When Co₂Ga₃Ni [P4/mmm, #123] is calculated with PBEsol, the B0 is 192 GPa.

We ran PBEsol on KLiO₂Zn [P3m1, #156] and found that its B0 is 77 GPa.

We ran PBEsol on Cu₂InPd₃ [P6̄m2, #187] and found that its B0 is 147 GPa.

When Cd₄HgSTe₄ [R3m, #160] is calculated with PBEsol, the B0 is 44 GPa.